Calculations on a (111)-oriented film of LiZn (ca. 14 Å thick, outermost lithium exchanged for palladium) with PBE (remark: doubtful) yield a density of states within about 0.2 eV of the Fermi level of 0.309 states/eV per atom.
Calculations on W2FeB2 (Immm) with PBEsol yield a density of states within about 0.2 eV of the Fermi level of 0.569 states/eV per atom.
Calculations on CoPt2Ni (Pmmm) with LDA (VWN) yield a density of states within about 0.2 eV of the Fermi level of 1.234 states/eV per atom, a mean Fermi velocity of 3.071 10⁵ m/s, a spin polarisation near the Fermi level of -39.61 % and a largest spin moment on one atom of 1.854 μB.
Calculations on the ordered Hf0.5Zr0.5N (110) surface (P4/mmm) (11.4 Å thick) with PBE yield a density of states within about 0.2 eV of the Fermi level of 0.326 states/eV per atom.
With PBEsol, we obtain for the RhCuAl4 (100) surface (I422) (6.0 Å thick) (remark: doubtful) a density of states within about 0.2 eV of the Fermi level of 0.441 states/eV per atom.
Calculations on AuCuSn2 (Pnnm) with WC yield a density of states within about 0.2 eV of the Fermi level of 0.310 states/eV per atom.
With PBEsol, we obtain for a (100)-oriented film of CaCO (thickness t ≈ 9 Å) a density of states within about 0.2 eV of the Fermi level of 0.543 states/eV per atom.
Calculations on the LaPtIn (10-10) surface (P-62m) (6.7 Å thick) with r2SCAN+SOC yield a density of states within about 0.2 eV of the Fermi level of 0.778 states/eV per atom.
Calculations on the (10-10) surface of Hf2S (P63/mmc) (11.6 Å film) with LDA yield a density of states within about 0.2 eV of the Fermi level of 0.733 states/eV per atom.
Experiment gives MnO (Fm-3m) an ordered moment of 5 μB (for Mn, neutron diffraction). With PBEsol, we obtain for rock-salt MnO (Fm-3m) (remark: not the ground state) a density of states within about 0.2 eV of the Fermi level of 0.524 states/eV per atom, a mean Fermi velocity of 4.392 10⁵ m/s, a spin polarisation near the Fermi level of 30.02 % and a largest spin moment on one atom of 4.130 μB.
Calculations on the CoNiSi4 (101) surface (P4/mmm) (12.3 Å thick) with WC yield a density of states within about 0.2 eV of the Fermi level of 0.260 states/eV per atom.
With PBEsol, we obtain for the Heusler MnCo2Si (110) surface (7.9 Å thick) a density of states within about 0.2 eV of the Fermi level of 0.702 states/eV per atom, a spin polarisation near the Fermi level of 16.78 % and a largest spin moment on one atom of 3.356 μB.